Simulation summary

[r2SCAN+rVV10 on rev-vdW-DF2 geometries] bare anatase TiO2(101) slab, ordered monolayer of the carboxylic acid C7HF5O2 (R-COOH → RCOO* + H*, R = pentafluorophenyl, H* on a surface anion) (remark: not checked against measurements; a small difference, which magnifies errors): reaction energy per added molecule (on going from 2.07 to 2.58 per nm², negative if favourable) = -2.4 eV, reaction energy per added molecule (on going from 2.58 to 3.45 per nm², negative if favourable) = -1.9 eV
[BEEF-vdW on rev-vdW-DF2 geometries] H-terminated diamond(111), with one H on each top C atom, ordered monolayer of the alkyne C6H10 (C-H* + R-C≡CH → C-CH=CHR*, R = butyl) (remark: not checked against measurements; a small difference, which magnifies errors): reaction energy per added molecule (on going from 3.65 to 4.56 per nm², negative if favourable) = -1.3 eV, reaction energy per added molecule (on going from 4.56 to 5.21 per nm², negative if favourable) = -0.7 eV